Computed values

1. cubic ScCo2Sn (Fm-3m), biaxial ε∥ = +1.5%, (001) plane: PET-OMat-S (machine-learned potential) lowest zone-centre optic mode frequency (negative when imaginary) 175.8 cm-1
2. monoclinic CaSbO2Cl (P21/m), biaxial ε∥ = +2%, (001) plane: DFT-r2SCAN lowest zone-centre optic mode frequency (negative when imaginary) 79.32 cm-1, mean clamped-ion dielectric constant 3.598, long-wavelength index of refraction (isotropic average) 1.897
3. monoclinic CaZrP2O8 (C2/m), in the unit cell of SrZrP2O8: DFT-r2SCAN lowest zone-centre optic mode frequency (negative when imaginary) 46.24 cm-1, mean clamped-ion dielectric constant 2.902, long-wavelength index of refraction (isotropic average) 1.704
4. cubic VGe (P213): DFT-PBEsol lowest zone-centre optic mode frequency (negative when imaginary) 122.9 cm-1
5. monoclinic KMgCuS2 (P2/c), P = 1.5 GPa: DFT-PBEsol lowest zone-centre optic mode frequency (negative when imaginary) -28.20 cm-1
6. orthorhombic NbRuPtPd (Pmmm): DFT-PBEsol (remark: doubtful: differences from other cells or methods may come from unequal k-meshes, smearings or other settings) lowest zone-centre optic mode frequency (negative when imaginary) 118.2 cm-1
7. wurtzite AlAs (P63mc), +2.4% uniaxial strain along [0001]: DFT-PBEsol lowest zone-centre optic mode frequency (negative when imaginary) 70.33 cm-1, isotropic average of the lattice thermal conductivity tensor at 300 K 59.23 W/(m·K), lattice thermal conductivity perpendicular to the c axis at 300 K 58.57 W/(m·K), κL,c(300 K) 60.55 W/(m·K), κl,avg (300 K, no isotope scattering) 59.23 W/(m·K); vs expt.: unstrained AlAs (F-43m): thermal conductivity 84 W/(m K) (bulk, approximate value), thermal conductivity 0.91 W/(cm K), or 91 W/(m K); unstrained AlAs (zincblende, F-43m): thermal conductivity 91 W/(m K) (298 K)
8. orthorhombic Cu2CdSnS2Se2 (Fmm2): DFT-r2SCAN lowest zone-centre optic mode frequency (negative when imaginary) 52.36 cm-1, isotropic average of the lattice thermal conductivity tensor at 300 K 4.992 W/(m·K), κl,avg (300 K, no isotope scattering) 5.037 W/(m·K)